Calculated properties

Cd2HgZnTe4 in Cm, monoclinic
functional: PET-OMat-S (machine-learned potential)
minimum optical phonon frequency ω_min at the Γ point (imaginary modes negative): -55.80 1/cm

orthorhombic perovskite BaTiO3, -2.4% biaxial strain in the (001) plane, other dimensions held
functional: GGA-PBEsol
minimum optical phonon frequency ω_min at the Γ point (imaginary modes negative): 174.3 1/cm
average ε_∞: 6.379
long-wavelength refractive index n_∞ averaged over polarisation directions: 2.526
experimental value: unstrained BaTiO3 (P4mm): electronic permittivity 5.76 (approximate, square of visible refractive index 2.4); unstrained BaTiO3 (orthorhombic, Amm2): refractive index 2.395 (at 589 nm, least principal value)